Simulation summary

Compound; Space group; Case; Functional; Remark; Result
In3GaSb4; Amm2; -; PET-MAD-S 1.6+D3(BJ) (machine-learned potential); -; Debye temperature from elastic constants 202.8 K
Zn2HgSTe2; Imm2; -; HSE06; -; E_f -0.50 eV atom⁻¹
Rb2Na2ZrS3Se; P1; -; GGA-PBEsol; -; "mean clamped-ion dielectric constant 3.170; zero-frequency electronic refractive index (directional average) 1.780"
GeHfO4; Cmmm; -; LDA; -; calculated minimum direct band gap 1.493 eV
Hf3FeCo2Pt6; C2/m; -; MACE-MPA-0 (machine-learned potential); -; "shear modulus (VRH average) 115.2 GPa; E_Hill 298.0 GPa; highest phonon frequency at q = 0 for the cell used in the calculation 206.0 cm^-1; ΔE_mix vs. P4/mmm HfCoPt2 and P4/mmm HfFePt2 2.548 meV per atom; Poisson's ratio (Hill) 0.293; aggregate compressional wave velocity VP 4.810 km/s"
Pb2GeSn; Pmm2; -; r²SCAN; without LO-TO splitting; top zone-centre optical mode 192 cm^-1
Zn2ScPd2; C2/m; at the lattice parameters of Mg2ScPd2; BEEF-vdW; -; average DOS within approximately ±0.2 eV of the Fermi level 0.535 states/eV per atom
InAl2P2Bi; Cm; -; TPSSh; -; calculated minimum direct band gap 1.166 eV
InAl3P2Sb2; Cm; +2% biaxial strain in the (001) plane; GGA-PBEsol; -; lowest zone-center optical phonon frequency (negative if imaginary) 52.74 cm^-1
ScB4N5; I-4m2; -; SCAN; -; calculated Eg 0.00 eV
SrNbNO2; I4cm; -1% uniaxial strain along [110]; r2SCAN0; -; average volume per atom 13.2 Å3/atom
ZnPd3Cu4; Im-3m; -; GGA-PBEsol; doubtful: the cell and its end members may not have kept one structure; ΔE_mix vs. Pm-3m PdCu and Pm-3m ZnCu -46.52 meV per atom